Calculated properties

| Formula | Symmetry | System | Method | Remark | Result |
|---|---|---|---|---|---|
| wurtzite GaN | P63mc | F on N's site next to F on N's site, charge +1, spin 1/2, about C1 symmetry, nucleus: Ga with 3 N at 1.95 to 1.99 Å, with the most spin | PBEsol on HSE06 geometries | this charge is never the stable one | C_Q(⁶⁹Ga) 24.8 MHz; integrated spin magnetization in the atom's Voronoi volume 0.193 electrons |
| β-gallium oxide | - | In_Ga–Mg_Ga pair, charge +1, spin 1, on the Ga site with 6 O at a mean 2.00 Å and the Ga site with 6 O at a mean 2.00 Å, about C1 symmetry, nucleus: Ga with 6 O at 1.93 to 2.10 Å, 4.93 Å from the atom with the most spin | hybrid DFT (HSE06) | - | C_Q(⁶⁹Ga) 19.9 MHz; asymmetry parameter η 0.13; integrated spin magnetization in the atom's Voronoi volume -0.006 electrons; atomic s spin population ρ_s (PAW sphere) -0.003 electrons; N_p↑ − N_p↓ in the atom's PAW sphere -0.005 electrons |